r²SCAN predicts that cubic Al3Li4Si3O12Cl (No. 218) has an electrons per atom (filled shells, Cl 3p) of 5.7 and a band centre from the valence band top (filled shells, Cl 3p) of -0.07 eV. r²SCAN gives rhombohedral GaPt4MgSc2 (No. 166) an electrons per atom (filled shells, Ga 4p) of 2.5 and a band centre from the Fermi level (filled shells, Ga 4p) of -4.03 eV.